Simulation summary

When CH2OH adsorbed on Ru(0001) precovered with trimethylenemethane at 2.9 per nm² (1.02 nm² cell, tmm: trimethylenemethane) is calculated with r²SCAN+rVV10//rev-vdW-DF2 (remark: the same calculation in rev-vdW-DF2 missed its lab check on clean surfaces), the E_form (ref. CH4(g), H2O(g), H2(g)) is 1.48 eV and the ΔE_ads relative to the clean surface (positive = weaker adsorption) is 0.74 eV.
We ran ωB97M-V/C-PCM//B3LYP-D4 on Si–N bond cleavage in SiF3-N(SiH3)2 (silicon nitride cluster model) via acid hydrolysis with aqueous H3O⁺ (associative pathway, 2 additional explicit waters, etchant concentration 1 mol/L) (remark: this method missed its lab check) and found that its Gibbs free energy of the reactant complex relative to the separated reactants at 25 °C is 42.1 kJ mol⁻¹, its free energy of the Si–O bond-forming transition state TS1 relative to the isolated reactants at 25 °C is 73.6 kJ mol⁻¹, its Gibbs energy change from the separated reactants to the first intermediate (adduct) at 25 °C is 78.2 kJ mol⁻¹, its relative free energy of the second transition structure (H transfer) at 25 °C, with the sum of the isolated reactants set to zero is 82.4 kJ mol⁻¹, its ΔG of the second intermediate vs. separated reactants (adduct, 25 °C) is 39.4 kJ mol⁻¹ and its Int3 adduct free energy vs. free reactants (25 °C) is 45.7 kJ mol⁻¹.
When the etch step (*N)3Si(NH2) + HF(g) + H2O(g) → (*N)3SiF + H2O(g) + NH3(g) (HF replacing NH2, with H2O as the proton's relay) on β-Si3N4(10-10) (NH2: 4.5 nm⁻², NH: 4.5 nm⁻²) (simulation box with 1.32 nm² in-plane area) is calculated with r²SCAN+rVV10 (remark: not checked against measurements; a better way to the gas may need less), the energy required to desorb both gaseous products is 1.08 eV.
When a Nb–vacancy defect pair (Nb_Zr–V_O) in monoclinic ZrO2 (charge -1, spin 1, on the O site with 4 Zr at a mean 2.21 Å, about C1 symmetry, nucleus: Zr with 6 O at 2.08 to 2.20 Å, 3.31 Å from the atom with the most spin) is calculated with PBEsol on HSE06 geometries, the atomic spin population (Voronoi partitioning) is 0.078 electrons.
When a C atom (bonded to 3 H and Zn) of intact adsorbed ZnMe2 on hydroxylated monoclinic HfO2(-111), with 2.3 terminal OH and 2.3 bridging OH per nm² (coverage 0.76 per nm²) is calculated with HSE06 ΔSCF on r²SCAN+rVV10 geometries (remark: not checked against measurements), the core-level C 1s binding-energy shift (relative to C bonded to 3 H and Zn in gaseous ZnMe2) is -1.12 eV.
We ran r²SCAN on C on O's site next to a vacancy of O in bixbyite In2O3 [Ia-3] (charge 0, C1 symmetry, further mode above the host's phonon bands: the only one calculated, largest on a C with 4 In as neighbours) (remark: the defect has a further local mode, which wasn't calculated) and found that its ω_harm is 652 cm-1.
We ran r²SCAN with a full core hole on an O atom (neighbours Zn at 2.06 Å (which has 4 O), In at 2.17 Å (5 O), In at 2.22 Å (6 O), In at 2.33 Å (5 O); 2.49 Å from the defect) at an O vacancy (charge 0; the missing O was bonded to 3 In and 1 Zn; nearest metals In at 2.1 Å, Zn at 2.1 Å, In at 2.1 Å, In at 2.4 Å and In at 3.8 Å) in amorphous ternary oxide containing indium and zinc in a mole ratio of 5 to 1 (spectrum broadened by 1 eV, photon energies calibrated using the experimental ZnO peak) (remark: not checked against measurements; a learned potential made the glass; it may ionize in a larger cell) and found that its absolute height of the 1st of 2 peaks in the oxygen K-edge absorption spectrum is 1.21 Mb and its σ_abs at O K-edge peak 2 of 2 is 0.70 Mb.
When nitrogen on the oxygen site near the interface of SiO2 on polar-face Al0.25Ga0.75N (1.1 Å deep in a-SiO2 beyond interface no. 1 (metal-polar Al0.25Ga0.75N(0001)), 1 Al and 1 Si around the site) is calculated with HISS (remark: one site in one model; the same calculation in HSE06 missed its lab check), the effective correlation energy U_eff at charge state +2 is 1.02 eV, the effective correlation energy U_eff at charge state +1 is 0.85 eV and the effective correlation energy U_eff at charge state 0 is 1.27 eV.
When interstitial H near the interface of ZrO2/SiO2 on Si(001) (1.3 Å into the amorphous SiO2 from interface 1, the upper (001) face of Si against SiO2, bonded to 1 O at charge +1, bonded to 1 Si at charge -1, Fermi level at the VBM of Si, against H2 molecules) is calculated with r²SCAN (remark: one site in one model; not converged with the cell's size; its depth differs with its charge; not checked against measurements), the formation energy, charge state -1 is 1.45 eV.
When As on Cd's site in Mg3CdTe4 [P-43m] (an ordered alloy, with the pure elements as reservoirs) is calculated with rev-vdW-DF2 with HSE06 band edges (remark: not checked against measurements), the defect formation energy at mid-gap is 1.98 eV and the energetically most favorable charge state, Fermi level halfway between VBM and CBM is 1 e.
When a Zn atom (bonded to 4 O; to 5 O without the defect; 3.57 Å from the defect) at an O vacancy with one H 2.6 Å away (charge -1; as H on metal; the missing O was bonded to 2 In and 1 Zn; the metals nearest to the vacant site are Zn at 1.7 Å, In at 1.7 Å, In at 1.9 Å, In at 3.2 Å and Zn at 3.7 Å) in amorphous ternary oxide containing indium and zinc in a mole ratio of 1 to 2 is calculated with LAK on r²SCAN geometries (remark: such values missed their lab check; a learned potential made the glass; metals trap two of the electrons, and in HSE06 such forms are almost never as stable as charge +1), the nuclear quadrupole coupling constant C_Q of ⁶⁷Zn is -17.0 MHz.
When the aqueous cleavage of the In-N bond of In(OH)F(H2O)-NHIn(OH)2(H2O) (a cluster model of InN) by HCl (3 further explicit waters, etchant at 1 mol/L, its parts already together, a path on which the metal first binds the new group) is calculated with PBE0-D3(BJ)/SMD//B3LYP-D4 (remark: this method missed its lab check; the metal has fewer neighbors than in many solids, so may react far more easily than its film; the metal may hold too few waters; ωB97M-V's barriers on metals are below measured ones; forms with a further bridge, which can be much lower, were left out), the activation free energy at 25 °C (largest rise from the reactants or any earlier minimum) is 59.4 kJ mol⁻¹ and the log₁₀(k_TST/s⁻¹) per bond (25 °C, [preassociated etchant] = 1 M) is 2.4.